Task: estimate the r2SCAN ΔSCF result for an O atom (neighbours Ga at 1.89 Å (which has 4 O), Ga at 2.04 Å (5 O), Zn at 2.08 Å (4 O), Zn at 2.16 Å (4 O); 3.71 Å from the defect) at an O vacancy (charge +2; the missing O was bonded to 1 Ga and 2 Zn; nearest metals Zn at 2.3 Å, Zn at 3.0 Å, Ga at 3.4 Å, Zn at 3.5 Å and Ga at 3.6 Å) in a-InGaZnO4 (remark: not checked against measurements; a learned potential made the glass; includes a lasting rearrangement of the glass; without the cell's charged background, about 0.2 eV higher per unit of positive charge).
Answer: oxygen 1s core-level binding energy minus its mean value in the film without defects 0.71 eV

Q: What does PBEsol ΔSCF on r2SCAN geometries give for a W(Hf)-V(Hf) pair in m-hafnia (charge -2, atom: O with 1 W at 1.77 Å and 1 Hf at 2.13 Å, 1.8 Å from the defect) (remark: such values missed their lab check)?
A: The O 1s core-level shift relative to the same site in the perfect crystal is 0.36 eV and the O 1s BE shift referenced to the mean over O sites in the pristine host is 0.12 eV.

Task: estimate the r2SCAN ΔSCF on r2SCAN+rVV10 geometries result for an O atom (in a molecule with no bond to the surface; bonded to H and C; donating an H bond to O) of intact adsorbed HCOOH on amorphous SiO2 with 4.1 OH per nm² (coverage 0.69 per nm²) (remark: not checked against measurements; one small patch, and a learned potential made the glass; the surface is metastable, as it has a lower form).
Answer: XPS chemical shift of O 1s vs. O bonded to H and C in the free HCOOH molecule -0.69 eV, initial-state part of the O 1s shift (relative to O bonded to H and C in gaseous HCOOH) 0.46 eV and final-state (screening) part of the O 1s shift (relative to O bonded to H and C in gaseous HCOOH) -1.15 eV

Q: What does r2SCAN ΔSCF give for an O atom (neighbours Ga at 1.85 Å (which has 4 O), Zn at 1.98 Å (5 O), In at 2.07 Å (4 O)) in amorphous In-Ga-Zn oxide (In:Ga:Zn = 2:3:1) (defect-free, quenched sample 2) (remark: not checked against measurements; a learned potential made the glass)?
A: The oxygen 1s core-level binding energy minus its mean value in the film without defects is 0.62 eV.

Task: estimate the r2SCAN ΔSCF on r2SCAN+rVV10 geometries result for an O atom (in C4H13N2OTi; bonded to H and Ti; accepting an H bond from O) of the adsorbed product of the step O-Ti(NMe2)3* + H2O → O-Ti(NMe2)2(OH)* + HNMe2 (earlier: Ti(NMe2)4 binds at O-H and loses NMe2 as HNMe2) on hydroxylated anatase TiO2(001), with 4.7 terminal OH per nm² (coverage 0.78 per nm²) (remark: not checked against measurements; the real surface's full reconstruction is left out; the product may have lower forms).
Answer: E_B(O 1s) − E_B(O 1s of O bonded to 2 H in gas-phase H2O) -2.99 eV, initial-state O 1s chemical shift referenced to O bonded to 2 H atoms in the free H2O molecule 0.35 eV and final-state component ΔE_final of the O 1s shift from O bonded to 2 H in H2O gas -3.34 eV

Q: What does PBEsol ΔSCF on r2SCAN+rVV10 geometries give for an O atom (bonded to 2 Si of the surface) of reacted N2O (split into N2 (with no bond to the surface) and O (on Si)) on OH/H-terminated Si(100)-(2×1) (one of each per dimer, all OH on the same side of the dimer row) (areal coverage of 0.85 per square nanometer) (remark: not checked against measurements; other products may be lower)?
A: The O 1s binding energy minus that of O bonded to N in gaseous N2O is -6.04 eV.

Task: estimate the r2SCAN ΔSCF result for an O atom (neighbours Ga at 1.86 Å (which has 5 O), In at 2.05 Å (5 O), In at 2.24 Å (6 O)) in a-In-Ga-O (cation ratio In:Ga = 1:1) (non-defective cell, melt-quench realization 3) (remark: not checked against measurements; a learned potential made the glass).
Answer: oxygen 1s core-level binding energy minus its mean value in the film without defects -0.27 eV

Task: estimate the r2SCAN ΔSCF on HSE06 geometries result for an O atom (bonded to 2 Si at 1.60 to 1.68 Å with an angle of 154°; 2.5 Å from the defect's centre; 0.3 Å into the amorphous SiO2 from the interface) at a regular Si-Si bond with added F (charge -1; 1.2 Å into the Si from the interface) in a stack of nitrided SiO2/Si(001) (remark: atoms' shifts narrowly missed their lab check; one small model of the interface; atoms move off their sites).
Answer: ΔBE(O 1s) vs. the interior mean of defect-free amorphous SiO2 -1.55 eV

Q: What does r2SCAN ΔSCF give for an O atom (neighbours Ga at 1.86 Å (which has 5 O), Zn at 1.95 Å (4 O), In at 2.08 Å (5 O); 3.62 Å from the defect) at an O vacancy holding one H (charge -1; as H on metal; the missing O was bonded to 1 In, 2 Ga and 1 Zn; nearest metals Zn at 1.8 Å, In at 2.2 Å, Ga at 2.4 Å, Ga at 3.1 Å and Zn at 3.4 Å) in amorphous phase of In-Ga-Zn-O with 1:2:1 cation stoichiometry (remark: not checked against measurements; a learned potential made the glass; it may ionize in a larger cell; metals trap two of the electrons, and in HSE06 such forms are almost never as stable as charge +1; without the cell's charged background, about 0.2 eV higher per unit of positive charge)?
A: The oxygen 1s core-level binding energy minus its mean value in the film without defects is -0.77 eV.

Q: What does LAK ΔSCF on r2SCAN geometries give for an O atom (of a hydroxyl; neighbours Zn at 2.02 Å (which has 5 O), Zn at 2.03 Å (4 O), In at 2.45 Å (6 O); H at 0.973 Å; 0.97 Å from the defect) at interstitial H (charge +1; as a hydroxyl; nearest metals Zn at 2.4 Å, In at 2.5 Å, Zn at 2.5 Å, In at 2.6 Å and In at 2.6 Å) in amorphous phase of In-Ga-Zn-O with 4:2:3 cation stoichiometry (remark: a learned potential made the glass; without the cell's charged background, about 0.2 eV higher per unit of positive charge)?
A: The oxygen 1s core-level binding energy minus its mean value in the film without defects is 1.71 eV.

Task: estimate the HSE06 ΔSCF on r2SCAN geometries result for an O atom (of a hydroxyl; neighbours In at 2.17 Å (which has 6 O), In at 2.28 Å (6 O), In at 2.46 Å (4 O); H at 1.051 Å; 1.05 Å from the defect) at interstitial H (charge -1; as a hydroxyl; nearest metals Zn at 2.4 Å, Zn at 2.5 Å, In at 2.6 Å, In at 2.6 Å and In at 2.7 Å) in amorphous In-Ga-Zn oxide (In:Ga:Zn = 2:1:3) (remark: a learned potential made the glass; metals trap two of the electrons, and in HSE06 such forms are almost never as stable as charge +1; includes a lasting rearrangement of the glass; without the cell's charged background, about 0.2 eV higher per unit of positive charge).
Answer: oxygen 1s core-level binding energy minus its mean value in the film without defects 0.41 eV

Task: estimate the PBEsol ΔSCF on r2SCAN geometries result for a Ta(In) center in bixbyite indium(III) oxide (charge +2, on the In site with 6 O at 2.13 to 2.23 Å, atom: O with 1 Ta at 1.97 Å and 3 In at 2.25 to 2.37 Å, 2.0 Å from the defect) (remark: such values missed their lab check).
Answer: O 1s XPS chemical shift relative to the defect-free host 1.18 eV

Q: What does r2SCAN ΔSCF give for an O atom (of a hydroxyl; neighbours Zn at 1.94 Å (which has 4 O), Ga at 2.14 Å (5 O), In at 2.25 Å (4 O); H at 1.001 Å; 1.0 Å from the defect) at interstitial H (charge -1; as a hydroxyl; nearest metals Zn at 2.4 Å, Ga at 2.5 Å, Ga at 2.6 Å, In at 2.8 Å and Ga at 2.8 Å) in amorphous phase of In-Ga-Zn-O with 2:1:2 cation stoichiometry (remark: a learned potential made the glass; the structure isn't a minimum in HSE06; it may ionize in a larger cell; metals trap two of the electrons, and in HSE06 such forms are almost never as stable as charge +1; includes a lasting rearrangement of the glass; without the cell's charged background, about 0.2 eV higher per unit of positive charge)?
A: The oxygen 1s core-level binding energy minus its mean value in the film without defects is 0.79 eV.

Task: estimate the HSE06 ΔSCF result for an O atom (bonded to 2 Si at 1.62 to 1.63 Å with an angle of 132°; 5.6 Å into the amorphous SiO2 from the interface) in a stack of a-SiO2/a-InGaZnO4 stack (remark: atoms' shifts narrowly missed their lab check; one small model of the interface; includes this model's interface dipole).
Answer: core-level shift (CLS) of O 1s from its mean binding energy at interior sites of the amorphous InGaZnO4 1.89 eV

Task: estimate the r2SCAN ΔSCF result for the O atom (of those within 4 Å) whose 1s level changes most at an O vacancy holding two H (charge 0) in amorphous phase of In-Ga-Zn-O with 4:1:1 cation stoichiometry (remark: not checked against measurements; a learned potential made the glass; some sites include a lasting rearrangement of the glass).
Answer: site-averaged O 1s CLS (4 sites, site BE minus mean O BE in the defect-free film) 0.19 eV, E_b(O 1s, lowest of 4 sites) − E_b(O 1s, defect-free film mean) -0.20 eV, XPS binding-energy shift of O 1s from the oxygen average in the defect-free film (highest value among 4 sites) 0.76 eV and O 1s XPS BE shift variability between sites (1 SD, n = 4) 0.42 eV

Q: What does HSE06 ΔSCF on r2SCAN geometries give for an Ag(Al) center in α-aluminum oxide (R-3c, No. 167) (charge -2, atom: O with 3 Al at 1.77 to 1.86 Å and 1 Ag at 2.08 Å, 2.1 Å from the defect) (remark: such values missed their lab check)?
A: The O 1s XPS chemical shift relative to the defect-free host is -1.56 eV.

Task: estimate the r2SCAN ΔSCF result for an O atom (neighbours Zn at 1.99 Å (which has 5 O), Zn at 2.00 Å (4 O), Zn at 2.01 Å (4 O), In at 2.15 Å (5 O); 2.54 Å from the defect) at interstitial H (charge -1; as H on metal; nearest metals Zn at 1.6 Å, Zn at 1.8 Å, Zn at 2.3 Å, Zn at 3.1 Å and In at 3.3 Å) in amorphous In-Zn oxide (In:Zn = 1:2) (remark: not checked against measurements; a learned potential made the glass; usually not the lowest form at this charge; includes a lasting rearrangement of the glass; without the cell's charged background, about 0.2 eV higher per unit of positive charge).
Answer: oxygen 1s core-level binding energy minus its mean value in the film without defects -0.43 eV

Task: estimate the PBEsol ΔSCF on r2SCAN+rVV10 geometries result for an O atom (bonded to C, and to Ti of the surface; O-C 1.18 Å, O-surface Ti 2.25 Å; one of 2 alike) of intact adsorbed tricarbonyl(1,3-cyclohexadiene)ruthenium on clean TiN(100) surface (areal coverage of 0.86 per square nanometer) (remark: not checked against measurements).
Answer: core-level O 1s binding-energy shift (relative to O bonded to C in gaseous Ru(chd)(CO)3, after adding the adsorbate-free surface's work function) -2.97 eV

Task: estimate the r2SCAN ΔSCF result for a Pt(Zr) center in monoclinic zirconium dioxide (P2_1/c, No. 14) (charge -2, atom: O with 3 Zr at 2.04 to 2.16 Å, 3.1 Å from the defect) (remark: such values missed their lab check).
Answer: O 1s core-level shift relative to the same site in the perfect crystal -1.09 eV, O 1s BE shift referenced to the mean over O sites in the pristine host -0.86 eV, initial-state O 1s binding-energy shift with respect to the corresponding site in the pristine crystal -1.01 eV and final-state contribution to the O 1s core-level shift relative to the same site in the perfect crystal -0.08 eV

Q: What does r2SCAN ΔSCF give for an O atom (neighbours Zn at 1.99 Å (which has 3 O), Zn at 2.00 Å (4 O), Zn at 2.03 Å (4 O), In at 2.10 Å (5 O); 3.02 Å from the defect) at interstitial H (charge -1; as H on metal; nearest metals Zn at 1.7 Å, Zn at 1.7 Å, In at 2.8 Å, Ga at 3.0 Å and Zn at 3.4 Å) in amorphous phase of In-Ga-Zn-O with 1:1:4 cation stoichiometry (remark: not checked against measurements; a learned potential made the glass; usually not the lowest form at this charge; without the cell's charged background, about 0.2 eV higher per unit of positive charge)?
A: The oxygen 1s core-level binding energy minus its mean value in the film without defects is -0.03 eV.

Q: What does LAK ΔSCF on r2SCAN geometries give for an O atom (of a hydroxyl; neighbours Zn at 1.95 Å (which has 4 O), Ga at 2.04 Å (5 O), In at 2.62 Å (4 O); H at 0.981 Å; 0.98 Å from the defect) at interstitial H (charge -1; as a hydroxyl; nearest metals Zn at 2.4 Å, Ga at 2.6 Å, Ga at 2.7 Å, Zn at 3.0 Å and Ga at 3.0 Å) in amorphous phase of In-Ga-Zn-O with 1:1:2 cation stoichiometry (remark: a learned potential made the glass; metals trap two of the electrons, and in HSE06 such forms are almost never as stable as charge +1; without the cell's charged background, about 0.2 eV higher per unit of positive charge)?
A: The oxygen 1s core-level binding energy minus its mean value in the film without defects is 1.26 eV.

Q: What does PBEsol ΔSCF on HSE06 geometries give for an O atom (bonded to 2 Ga at 1.87 to 1.89 Å, 1 Zn at 2.13 Å and 1 In at 2.48 Å; 2.8 Å from the defect's centre; 5.0 Å into the amorphous InGa3Zn2O8 from the interface) at an O vacancy (charge +2; 2.5 Å into the amorphous InGa3Zn2O8 from the interface) in a stack of a-HfO2/a-InGa3Zn2O8 stack (remark: atoms' shifts narrowly missed their lab check; one small model of the interface; includes a wider rearrangement of the stack)?
A: The O 1s core-level shift relative to the same atom in the defect-free structure is 0.84 eV, the O 1s binding-energy shift excluding final-state screening, vs. the same atom with no defect is 1.04 eV and the O 1s ΔBE, final-state part (with defect minus without, same atom) is -0.20 eV.

Q: What does HSE06 ΔSCF give for an O atom (bonded to 2 Si at 1.62 to 1.65 Å with an angle of 134°; 3.0 Å from the defect's centre; 1.4 Å into the amorphous SiO2 from the interface) at a Si dangling bond (backed by two Si and one Ge, a centre of the Pb family) with B in place of the Si (charge 0; 1.2 Å into the Si0.5Ge0.5 from the interface) in a stack of SiO2 on Si0.5Ge0.5(001) strained to Si (remark: atoms' shifts narrowly missed their lab check; one small model of the interface; the alloy is an ordered stand-in)?
A: The O 1s core-level shift relative to the same atom in the defect-free structure is 0.02 eV.

Q: What does HSE06 ΔSCF give for an O atom (bonded to 3 Al at 1.73 to 1.89 Å; 1.8 Å from the defect's centre; 3.1 Å into the amorphous Al2O3 from the interface) at an O vacancy (charge +2; 1.9 Å into the amorphous Al2O3 from the interface) in a stack of amorphous HfO2 on amorphous Al2O3 (remark: atoms' shifts narrowly missed their lab check; one small model of the interface; includes a wider rearrangement of the stack)?
A: The O 1s core-level shift relative to the same atom in the defect-free structure is 0.97 eV.

Q: What does HSE06 ΔSCF give for an O atom (bonded to 1 H at 0.96 Å, 1 Ga at 1.95 Å and 1 Zn at 2.06 Å; bonded to the added H; 1.6 Å into the amorphous InGa3Zn2O8 from the interface) at an O vacancy with added 2 H (charge +2; 0.9 Å into the amorphous InGa3Zn2O8 from the interface) in a stack of a-Al2O3/a-InGa3Zn2O8 stack (remark: atoms' shifts narrowly missed their lab check; one small model of the interface; includes a wider rearrangement of the stack)?
A: The O 1s core-level shift relative to the same atom in the defect-free structure is 1.99 eV.

Q: What does PBEsol ΔSCF on HSE06 geometries give for an O atom (bonded to 2 Si at 1.64 to 1.70 Å with an angle of 128°; 3.2 Å from the defect's centre; 1.4 Å into the amorphous SiO2 from the Si/SiO2 interface at the channel's upper face) at a Si dangling bond (backed by three Si) (charge -1; 0.4 Å into the Si from the Si/SiO2 interface at the channel's upper face) in a stack of Si(001) channel with La-doped HfO2/SiO2 as gate dielectric (remark: atoms' shifts narrowly missed their lab check; one small model of the interface)?
A: The O 1s core-level shift relative to the same atom in the defect-free structure is -0.39 eV, the O 1s binding-energy shift excluding final-state screening, vs. the same atom with no defect is -0.37 eV and the O 1s ΔBE, final-state part (with defect minus without, same atom) is -0.02 eV.

Q: What does r2SCAN ΔSCF give for an O atom (neighbours Ga at 1.82 Å (which has 4 O), In at 2.06 Å (5 O), In at 2.22 Å (6 O)) in a-In-Ga-O (cation ratio In:Ga = 3:1) (non-defective cell, melt-quench realization 4) (remark: not checked against measurements; a learned potential made the glass)?
A: The oxygen 1s core-level binding energy minus its mean value in the film without defects is 0.33 eV.

Q: What does r2SCAN ΔSCF give for the O atom (of those within 4 Å) whose 1s level changes most at interstitial H (charge -1) in a-Ga-Zn-O (cation ratio Ga:Zn = 1:1) (remark: not checked against measurements; a learned potential made the glass; without the cell's charged background, about 0.2 eV higher per unit of positive charge; some sites include a lasting rearrangement of the glass; most sites probably have a lower form)?
A: The site-averaged O 1s CLS (8 sites, site BE minus mean O BE in the defect-free film) is -0.27 eV, the E_b(O 1s, lowest of 8 sites) − E_b(O 1s, defect-free film mean) is -0.87 eV and the XPS binding-energy shift of O 1s from the oxygen average in the defect-free film (highest value among 8 sites) is 0.26 eV.

Q: What does PBEsol ΔSCF on HSE06 geometries give for an O atom (bonded to 2 Si at 1.64 to 1.67 Å with an angle of 122°; 4.5 Å from the defect's centre; 0.9 Å into the amorphous SiO2 from the interface at the Si face (0001) of 4H-SiC) at an O vacancy (charge 0; 3.0 Å into the amorphous SiO2 from the interface at the Si face (0001) of 4H-SiC) in a stack of nitrided SiO2 layer on the basal faces of 4H-SiC (remark: atoms' shifts narrowly missed their lab check; one small model of the interface)?
A: The ΔBE(O 1s) vs. the interior mean of defect-free amorphous SiO2 is -0.70 eV, the initial-state part of ΔE_B(O 1s) w.r.t. the mean E_B of interior sites in amorphous SiO2 with the defect absent is 0.10 eV and the O 1s final-state shift, referenced to the mean peak position in the interior of the pristine amorphous SiO2 is -0.80 eV.

Task: estimate the r2SCAN ΔSCF on HSE06 geometries result for an O atom (bonded to 3 Hf at 1.95 to 2.25 Å; 4.6 Å into the amorphous HfO2 from the interface) in a stack of a-HfO2 on a-SiO2 (model 2) (remark: atoms' shifts narrowly missed their lab check; one small model of the interface).
Answer: core-level shift (CLS) of O 1s from its mean binding energy at interior sites of the amorphous HfO2 -0.29 eV

Q: What does r2SCAN ΔSCF on r2SCAN+rVV10 geometries give for an O atom (bonded to Si and Ti of the surface) of adsorbed atomic O on clean C54-TiSi2(001) (areal coverage of 0.64 per square nanometer) (remark: not checked against measurements; the thin slab distorts; the surface is metastable, as it has a lower form)?
A: The O 1s chemical shift from oxygen bonded to 2 H in the free H2O molecule, vacuum-referenced by adding the adsorbate-free surface's work function is -6.25 eV, the initial-state component of the O 1s XPS chemical shift with respect to O coordinated by 2 H in gaseous H2O, after addition of the adsorbate-free substrate's work function is -0.64 eV and the screening contribution ΔE_scr to the O 1s XPS shift from O with 2 H nearest neighbours in H2O vapour, after adding the surface's pre-adsorption work function is -5.61 eV.

Q: What does PBEsol ΔSCF on r2SCAN+rVV10 geometries give for an O atom (in C5CrO5; bonded to C, and to Ru of the surface; one of 2 alike) of reacted Cr(CO)6 (split into C5CrO5 (on Ru) and CO (on Ru)) on Ru(0001) with one hcp-bound O atom per four top-layer Ru atoms (2×2 periodicity) (areal coverage of 0.99 per square nanometer) (remark: not checked against measurements; other products may be lower)?
A: The O 1s binding energy shift relative to O bonded to C in gas-phase Cr(CO)6 (work function of the adsorbate-free surface added) is -3.19 eV.